| Compound | Case | Method | Remark | ZPE correction to the reactant adsorption energy [eV] |
|---|---|---|---|---|
| β-Si$_{3}$N$_{4}$(0001) with 6.0 × 10¹⁴ NH$_{2}$/cm² and 6.0 × 10¹⁴ NH/cm² | etch step (*N)2(*NH)SnF + HCl(g) → (*N)2SnClF···*NH2 (HCl adding across the Sn-N back bond (to *NH); Sn in place of the reacting Si atom), 1.50 nm² slab model | r2SCAN+rVV10 | a lower adsorbed state, with the proton already passed, may exist | 0.01 |
| amorphous SiO$_{2}$ surface with 1.4 free OH/nm² | etch step (*O)2SiF2 + HF(g) → (*O)SiF3 + *OH (HF breaking the Si-O back bond, with a neighbouring group of the surface as the proton's relay; once the site has reacted with 1 HF), fourfold-coordinated Si, initially 1.58/1.58 Å from its F neighbors and 1.59/1.61 Å from its O neighbors, 1.61 Å bond dissociates, 1.45 nm² simulation cell | r2SCAN+rVV10 | one patch of a glass that a learned potential made; one site of one small amorphous model; the surface is metastable, as it has a lower form | 0.08 |